Calculated properties

- I2 adsorbed on Si-terminated tetragonal WSi2(112): optB88-vdW//rev-vdW-DF2 (remark: the same calculation in rev-vdW-DF2 missed its lab check; some starts fell apart, so it may be short-lived) ΔE$_{ads}$ (negative for stable adsorption) -1.27 eV, E$_{form}$ using HI gas and H$_2$ gas as references -1.32 eV
- (100)-(2×1) Si$_{0.5}$Ge$_{0.5}$ with one F on each dimer atom, etch step (*Si)2GeF2 + H(g) → (*Si)GeHF2 + *Si• (H• breaking the Ge-Si back bond, from the Ge side; once the site has reacted with 1 F2), initial bond lengths at one Ge site: Ge–F 1.72 and 1.77 Å, Ge–Si 2.39 and 2.40 Å, cell area 1.22 nm²: r2SCAN+rVV10 (remark: not checked against measurements; one random arrangement of the alloy) ΔE$_{rxn}$ (separated reactants → product) -1.22 eV
- hydrogenated amorphous silicon carbide (SiC:H) with 42% H (modelled as Si40C44H60), one CO molecule, at one cell's bottleneck, in a ring of 9 Si and 9 C atoms, centred 1.53 Å from the nearest atom of the undisturbed glass, closest contact C to H 1.86 Å, at the transition state: r2SCAN+rVV10 (remark: the glass is a bond-switching model; for the intact gas, which may also react with the glass; a lower path may be missing) highest harmonic normal-mode frequency of the gas species with the glass network fixed 2030 cm^-1, 2nd highest harmonic frequency of the guest (host atoms fixed) 350 cm^-1, 3rd highest harmonic frequency from the guest-only partial Hessian 320 cm^-1, 4th highest guest harmonic frequency in the frozen-host approximation 240 cm^-1, 5th highest guest harmonic frequency in the frozen-host approximation 200 cm^-1
- amorphous Si$_3$N$_4$ with 4.3 NH$_2$ and 4.3 NH per 100 Å² of surface, reaction C6H5S* + H2 → PhSH + H* at a full inhibitor layer of benzenethiol (bound by PhSH + NH2* → C6H5S* + NH3; 3.4 per nm²), 1.16 nm² slab cell, gas phase at 10 Pa: transition-state theory on ωB97M-V//r2SCAN+rVV10 (remark: r2SCAN+rVV10 missed its lab check on layers' densities and losses; its edge-sharing tetrahedra may be unusually reactive; one patch of a glass that a learned potential made; the loss may only thin the layer; the slab has a lower form) base-10 logarithm of the per-site net rate in s⁻¹ at 150 °C, assuming no competing reactions -26.1, base-10 logarithm of the per-site net rate in s⁻¹ at 250 °C, assuming no competing reactions -20.6, base-10 logarithm of the per-site net rate in s⁻¹ at 350 °C, assuming no competing reactions -16.8, base-10 logarithm of the per-site net rate in s⁻¹ at 450 °C, assuming no competing reactions -14.1
- CCC(CH$_2$)CO* → CH$_2$CCC* + CO* on Ru(10$\bar{1}$5): harmonic transition-state theory on r2SCAN+rVV10//rev-vdW-DF2 (remark: the same calculation in rev-vdW-DF2 missed its lab check on barriers) base-10 logarithm of the forward reaction rate constant in s⁻¹ at 200 °C 3.4, base-10 logarithm of the forward reaction rate constant in s⁻¹ at 300 °C 5.3, base-10 logarithm of the forward reaction rate constant in s⁻¹ at 400 °C 6.6, base-10 logarithm of the per-site reverse rate constant in s⁻¹ at 300 °C and unit coverages 0.1
- dissociation of adsorbed SiH$_2$CH$_3$ into adsorbed CH$_3$ and SiH$_2$ on the Si-terminated CoSi$_2$(111) surface: rev-vdW-DF2 (remark: not checked against measurements) energy of reaction with all species adsorbed separately -0.04 eV
- amorphous In-Ga-Zn oxide (In:Ga:Zn = 3:1:1), O atom (bonded to 2 In, 1 Ga and 1 Zn; 2.87 Å from the defect) at an O vacancy (charge 0; the missing O was bonded to 1 In and 2 Ga; nearest metals Ga at 1.6 Å, In at 1.7 Å, Ga at 2.4 Å, Zn at 2.6 Å and In at 3.4 Å): r2SCAN (remark: not checked against measurements; a learned potential made the glass; with the core hole its sign may differ) O 1s BE shift (initial state only) vs. mean O BE of the defect-free film 0.38 eV, initial-state O 1s core-level binding energy shift relative to the same atom in the defect-free structure 0.00 eV
- In-Ga-Zn oxide (amorphous, 2:2:1 metal atomic ratio), Ga atom (bonded to 4 O; 2.51 Å from the defect) at interstitial H (charge -1; as a hydroxyl; nearest metals Ga at 2.5 Å, In at 2.7 Å, Ga at 3.2 Å, In at 3.2 Å and Ga at 3.5 Å): r2SCAN (remark: not checked against measurements; a learned potential made the glass; it may ionize in a larger cell; metals trap two of the electrons, and in HSE06 such forms are almost never as stable as charge +1; includes a lasting rearrangement of the glass; without the cell's charged background, about 0.2 eV higher per unit of positive charge; with the core hole its sign may differ) Ga 1s BE shift (initial state only) vs. mean Ga BE of the defect-free film 0.47 eV, initial-state Ga 1s core-level binding energy shift relative to the same atom in the defect-free structure 0.16 eV
- one Ta atom on a substrate-free 1H-WSe$_2$ single layer with an isolated Se vacancy in the upper atomic plane of Se: r2SCAN+rVV10 (remark: not checked against measurements; from below, a trap on the path costs more to leave; assumes that the spin changes freely) through-layer migration barrier for an atom landing on the upper face, relative to its landing site 4.37 eV, activation energy for passing through the sheet from below, starting from the landing site 0.02 eV
- NMe3 adsorbed on amorphous HfO2 with 6.7 OH per nm², molecular adsorption, coverage 0.84 nm⁻²: RPBE-D3//r2SCAN+rVV10 (remark: not checked against measurements; one small patch, and a learned potential made the glass) binding energy to the surface (negative if bound) -1.05 eV
- RuAl (Pm-3m), slip by [001] on (110), under 3% tensile strain along the plane's normal, counting the work against that constant stress: r2SCAN (remark: not checked against measurements; this method probably overstates the magnetism) γ$_{us}$ (normal relaxation only) 793 mJ/m², fractional slip displacement at the energy maximum, relaxed only along the plane normal 0.38, ideal shear strength (atoms relaxed only normal to the slip plane) 13.43 GPa
- dehydrated a-SiO$_2$ (1.4 free OH nm⁻², strained and exposed Si), HfCl4 adsorbed on a full inhibitor layer of aniline (bound by aniline → C6H6N* + H*; 1.4 per nm²), supercell area of 1.45 nm²: optB88-vdW//r2SCAN+rVV10 (remark: not checked against measurements; one patch of a glass that a learned potential made; the slab has a lower form) E$_{ads}$ of the molecule (negative = bound) -1.18 eV
- O vacancy with added H near the interface of La-doped HfO2/SiO2 on Si(001), 0.2 Å into the amorphous HfO2 from interface 2, the first interface of SiO2 with HfO2: r2SCAN (remark: one site in one model; includes a wider rearrangement of the stack; a lower structure may be missing; the passivant doesn't stay bonded at the defect; its depth differs with its charge; not checked against measurements) binding energy (positive if bound) relative to interstitial H 4.2 Å into the amorphous HfO2 (Fermi level at the VBM of Si) -0.17 eV
- GaN (P63mc), Ge on N's site at the I1 stacking fault on (0001), charge -1: PBEsol on r2SCAN geometries (remark: not checked against measurements) dopant segregation energy at the site closest to the fault plane, taken from the side of the polar fault with the lower dopant energy, negative values meaning segregation is favored -0.040 eV
- Si(100)-(2×1), with one OH and one H on each dimer, and every OH on the same side of the row, surface O atom (bonded to Si, and to Hf of the adsorbate; level with the adsorbate-free surface's top heavy atom) beside the adsorbed product of the step O-H* + Hf(NEtMe)4 → O-Hf(NEtMe)3* + HNEtMe, coverage 0.85 per nm²: PBEsol ΔSCF on r2SCAN+rVV10 geometries (remark: its lab check passed, but had no case like this; the product may have lower forms) O 1s BE (vs. E$_{vac}$ of the adsorbate-free surface, one-point calibration to experiment) 535.24 eV
- bilayer of α-In2Se3 (fourfold side up) on α-In2Se3 (fourfold side down) in AbBcA AcBbA stacking, out-of-plane pressure of 4 GPa, stacking labeled bottom to top, anions in uppercase: optB86b-vdW (remark: not checked against measurements; a layer's own planes slip at some shifts, so it may keep its form only by symmetry; sensitive to the choice of valence shells) energy (enthalpy) relative to AbBcA BaCcB stacking 402.98 meV per unit cell, d$_{int}$ (distance between the layers' facing atomic planes) 3.310 Å
- cubic GaSb (F$\bar{4}$3m), negative Frank partial dislocation, (111) stacking fault bounded by 1/3⟨111⟩ partials running along ⟨110⟩, minimum-energy core found, arrayed dipoles with a core-to-core spacing of 18 Å: HSE06 on r2SCAN geometries (remark: this method missed its lab check) HOMO position above bulk E$_v$, both cores considered, bulk bandgap 0.78 eV 0.06 eV, lowest unoccupied level relative to the bulk VBM (over both cores, bulk band gap 0.78 eV) 0.66 eV
- S substituting for Al at the Σ3 (112)[1-10] symmetric tilt grain boundary in CsCl-type NiAl, 4.98 solute atoms per nm²: r2SCAN + Landauer transport (remark: this method missed its lab check on pure metals' clean boundaries; the solute changed the boundary's structure; may not be converged) solute contribution to the specific grain boundary resistance 0.714 fΩ m², specific resistance 1.00 fΩ m², 1 − T̄ (T̄ = mean electron transmission probability) 51.2 %, ballistic Landauer conductance per unit area 0.5101 ×10¹⁵ S/m²
- LiNbO3-type LiTaO$_3$, B$_\text{i}$ defect: DD-RSH-CAM (remark: a lower state may be missing; this method missed its lab check) trap level E$_t$ − E$_v$ (3+/1+) 5.69 eV, trap depth E$_c$ − E$_t$ (3+/1+) 0.93 eV, trap level E$_t$ − E$_v$ (1+/1-) 5.92 eV, trap depth E$_c$ − E$_t$ (1+/1-) 0.70 eV
- antipolar orthorhombic (Pbca) ZrO2 with B on 12.5% of the cation sites and compensating vacancies on 3.12% of the O sites, stress-free, one quasi-random Zr28B4O62 cell: HSE06 on r2SCAN+rVV10 geometries (remark: not checked against measurements; the polar phase is strongly distorted) energy above the polar orthorhombic phase (Pca2_1) 0.9 meV per formula unit
- CH$_4$(ads) on HfN(100) with Hf/N termination: rev-vdW-DF2 (remark: the program warned about an electronic state) C–H bond distance in the adsorbate 1.10 Å
- gaseous [V(OMe)4]2: ωB97M-V//PBE0-D3(BJ) (remark: a ground state's spin is unsure) broken-symmetry singlet–triplet energy difference, E(BS singlet) − E(triplet) 0.3 kJ mol⁻¹
- gaseous Ru(OH)4, name: tetrahydroxoruthenium: ωB97X-D3(BJ) q$_{Hirshfeld}$(Ru) 0.75 e, algebraically smallest sum of Hirshfeld atomic charges over one hydroxo ligand -0.25 e, highest sum of O and H Hirshfeld charges within one hydroxo ligand -0.16 e
- additional F atom in a-Ta$_4$N$_5$, zero-point energy omitted, average of the model structures: r2SCAN (remark: not checked against measurements; a most stable site has a host atom moved to another place, and a lower one may have been missed; a learned potential made the glass) dissolution energy per atom from gaseous F$_2$ at the most stable site -4.45 eV
- substitutional Sn at the Si site 0.3 Å below the Ni/Si-terminated NiSi(111) surface, crystal axes b, a, c in order of increasing length: rev-vdW-DF2 Δz of Sn from the topmost clean-surface atoms (positive outward) 0.25 Å, deviation of the tin atom from the regular lattice position 0.57 Å, shortest Sn–Ni distance 2.51 Å, shortest Sn–Si distance 2.72 Å, net Bader charge of Sn 0.38 e, maximum atomic displacement d$_{max}$ in the host 0.17 Å
- amorphous In-Ga-Zn oxide (In:Ga:Zn = 2:1:3), O atom (bonded to 1 In, 1 Ga and 1 Zn; 3.60 Å from the defect) at an O vacancy (charge +2; the missing O was bonded to 2 In, 1 Ga and 1 Zn; nearest metals In at 2.4 Å, In at 2.5 Å, Zn at 2.6 Å, Ga at 2.8 Å and Zn at 2.9 Å): r2SCAN (remark: not checked against measurements; a learned potential made the glass; without the cell's charged background, about 0.2 eV higher per unit of positive charge; with the core hole its sign may differ) O 1s BE shift (initial state only) vs. mean O BE of the defect-free film -0.64 eV, initial-state O 1s core-level binding energy shift relative to the same atom in the defect-free structure 0.10 eV
- HfF$_4$ in amorphous form, reaction Hf* + 4 F* + H(Me2amd)(g) → Hf vacancy + HfF3(Me2amd)(g) + HF(g) (Me2amd = N,N'-dimethylacetamidinate) at a top Hf atom (originally bonded to 6 F), cell area 1.39 nm²: HSE06-D3(BJ)//r2SCAN+rVV10 (remark: r2SCAN+rVV10 missed its lab check on which materials etch; one site of one small amorphous model) net reaction energy per atom removed 2.86 eV
- hydroxylated ZrO$_2$($\bar{1}$11) in the monoclinic phase, with 4.5 bridging OH/nm², tricarbonyl(trimethylenemethane)ruthenium adsorbed on a full inhibitor layer of acetic acid (bound by AcOH + OH* → C2H3O2* + H2O; 4.5 per nm²), less one molecule per cell,, 1.33 nm² slab cell, gas phase at 10 Pa: transition-state theory on optB88-vdW//r2SCAN+rVV10 (remark: not checked against measurements; with estimated vibrations) log10 of the equilibrium fractional coverage by the intact molecule at 250 °C, ignoring reactions -4.5
- the reaction Al(N(CH3)2)3Br* → Al(N(CH3)2)2Br* + N(CH3)2* on Al/Sc-terminated Al3Sc(111): rev-vdW-DF2 length of the breaking Al-N bond in the transition state 2.59 Å, magnitude of the TS imaginary frequency with the slab atoms held fixed 130 cm^-1, q$_{ads}$(TS), net Bader charge -1.28 e, ZPE correction to the forward barrier -0.09 eV
- nitrogen adatom layer on the aluminum-terminated (001) surface of θ-CuAl$_2$, A = 1.46 nm²: r2SCAN+rVV10//rev-vdW-DF2 (remark: not checked against measurements) mean reaction energy per adsorbate for forming the adlayer from N$_2$(g), at 0.7 nm⁻² -1.61 eV
- pristine Cu(111), C atom (in CH3; bonded to 3 H, and to 3 Cu of the surface) of reacted ZnMe2 (split into CH3Zn (on Cu) and CH3 (on Cu)), surface concentration Γ = 1.14 nm⁻²: PBEsol ΔSCF on r2SCAN+rVV10 geometries (remark: its lab check passed, but had no case like this; other products may be lower) C 1s BE (vs. E$_F$, one-point calibration to experiment) 283.74 eV
- tetragonal (P42/nmc) Hf0.5Zr0.5O2 with Ge on 25% of the cation sites, stress-free, one quasi-random Hf12Zr12Ge8O64 cell: PBEsol (remark: not checked against measurements; the tetragonal cell is distorted, and is tetragonal only on average; the cell is held, and may deform if free) average high-frequency dielectric constant ε$_∞$ 5.14